Computed values

Within DFT (r2SCAN), Sc4SbS2 in Cmcm (-3% biaxial strain in the (001) plane) is found to have a longest distance from Sb to its first shell of neighbours of 2.922 Å and a strain normal to the (001) plane of 2.912 %.
Al2B4As3PSb2 in Cm (+3% uniaxial strain along [010]) was studied in hybrid DFT (HSE06), where its longest distance from Sb to its first shell of neighbours equals 2.288 Å and its mean transverse strain equals -0.521 %.
Within r2SCAN+rVV10, Pb4Sb6S13 in P1 is found to have a longest distance from Sb to its first shell of neighbours of 3.393 Å.
Within DFT (r2SCAN), the barium copper antimonide Ba3Cu4Sb4 in C2/m (at 4 GPa) is found to have a longest distance from Sb to its first shell of neighbours of 2.733 Å and a change in volume of -6.509 %.
Within DFT (r2SCAN), In4AlP4Sb in Imm2 (at 1 GPa) is found to have a longest distance from Sb to its first shell of neighbours of 2.746 Å and a change in volume of -1.456 %.
Within DFT (r2SCAN), the strontium palladium bismuth antimonide Sr4Pd8Bi3Sb in Fmm2 (-1.5% biaxial strain in the (010) plane) is found to have a longest distance from Sb to its first shell of neighbours of 2.710 Å and a strain normal to the (010) plane of 1.494 %.
In4BAs3Sb2 in Cm (+1% biaxial strain in the (001) plane) was studied in DFT (r2SCAN), where its longest distance from Sb to its first shell of neighbours equals 2.478 Å and its strain normal to the (001) plane equals -0.749 %.
Within hybrid DFT (HSE06), the indium gallium aluminum antimonide InGaAlSb3 in Cm (+3% uniaxial strain along [001]) is found to have a longest distance from Sb to its first shell of neighbours of 2.843 Å and a mean transverse strain of -0.904 %.
Within DFT (PBEsol), the indium bismuth antimonide In2BiSb in P21/m (+0.75% biaxial strain in the (100) plane) is found to have a longest distance from Sb to its first shell of neighbours of 3.041 Å and a strain normal to the (100) plane of -1.216 %.
Within DFT (r2SCAN), Hf2TiPd2Ni2Sb4 in Pm (at 8 GPa) is found to have a longest distance from Sb to its first shell of neighbours of 3.048 Å and a change in volume of -5.776 %.
SbAl4PAs4 in Imm2 was studied in DFT (r2SCAN), where its longest distance from Sb to its first shell of neighbours equals 2.808 Å.
Within DFT (r2SCAN), InGaPSb in P2221 is found to have a longest distance from Sb to its first shell of neighbours of 2.755 Å.
Ga4Al4AsPSb6 in Cm (at 1.5 GPa) was studied in DFT (r2SCAN), where its longest distance from Sb to its first shell of neighbours equals 2.657 Å and its change in volume equals -2.428 %.
Within hybrid DFT (HSE06), In3Al2PSb4 in C2 (-3% biaxial strain in the (001) plane) is found to have a longest distance from Sb to its first shell of neighbours of 2.805 Å and a strain normal to the (001) plane of 2.509 %.
SbNS2Cl6 in Immm (at 8 GPa) was studied in HSE06+D3, where its longest distance from Sb to its first shell of neighbours equals 2.351 Å and its change in volume equals -26.32 %.
Within DFT (r2SCAN), the nickel palladium tin antimonide Ni6Pd2Sn3Sb in Pmm2 (+1% uniaxial strain along [001]) is found to have a longest distance from Sb to its first shell of neighbours of 2.931 Å and a mean transverse strain of -0.338 %.
Within DFT (r2SCAN), Cs4Mg2Cd2Sb3As in Fmm2 is found to have a longest distance from Sb to its first shell of neighbours of 2.990 Å.
Within DFT (r2SCAN), InGa4P2N2Sb in Cm (at 7.5 GPa) is found to have a longest distance from Sb to its first shell of neighbours of 2.554 Å and a change in volume of -6.649 %.
SbAs3Se6 in P21/m (-0.8% uniaxial strain along [100]) was studied in HSE06+D3, where its longest distance from Sb to its first shell of neighbours equals 2.662 Å and its mean transverse strain equals 0.287 %.
AlInB8P6Sb4 in Pm (+2% uniaxial strain along [010]) was studied in hybrid DFT (HSE06), where its longest distance from Sb to its first shell of neighbours equals 2.257 Å and its mean transverse strain equals -0.315 %.
Ga7AlAs2Sb6 in Pm (+2.4% biaxial strain in the (001) plane) was studied in DFT (r2SCAN), where its longest distance from Sb to its first shell of neighbours equals 2.710 Å and its strain normal to the (001) plane equals -2.116 %.
RhSbS in Pmn21 (+0.75% uniaxial strain along [100]) was studied in DFT (r2SCAN), where its longest distance from Sb to its first shell of neighbours equals 2.569 Å and its mean transverse strain equals -0.233 %.
Within DFT (r2SCAN), In5P2Bi2Sb in C2 (+0.75% biaxial strain in the (001) plane) is found to have a longest distance from Sb to its first shell of neighbours of 2.856 Å and a strain normal to the (001) plane of -0.730 %.
Within r2SCAN+rVV10, Pb3Sb2O8 in C2/m (+3% biaxial strain in the (001) plane) is found to have a longest distance from Sb to its first shell of neighbours of 1.956 Å and a strain normal to the (001) plane of -3.437 %.